3C-SiC, calcium-on-silicon substitution (CaSi), charge -1, 1 unpaired electron by r2SCAN → minimum calcium–carbon separation r_min 2.22 Å, radial force constant of the shortest Ca–C pair 8.4 eV/Å², Ca–C distance (2nd to 4th nearest C atoms) 2.23 Å, Ca–C stretching force constant for the 2nd to 4th nearest C atoms 9.3 eV/Å²
C (Fd-3m, #227), calcium at a substitutional site (CaC), charge -1, 1 unpaired electron by HSE06 (remark: from a small supercell, whose images affect the defect strongly) → Ca-C bond length (2 nearest C atoms) 1.88 Å, Ca–C stretching force constant for the 2 nearest C neighbors 27.7 eV/Å², distance from Ca to each of its 3rd to 4th closest C neighbors 2.01 Å, k_stretch(Ca–C) for the 3rd–4th nearest C 21.4 eV/Å²